formula; space group; system; theory; result
Fe2ZnAl; I-4m2, No. 119; (1 0 0) face, 7.2 Å thick layer; r2SCAN meta-GGA; net magnetic moment 1.30 μB per atom
KBrF6; R-3m; (11-20) surface, 3.8 Å film; HSE06 hybrid DFT; theoretical band gap 5.30 eV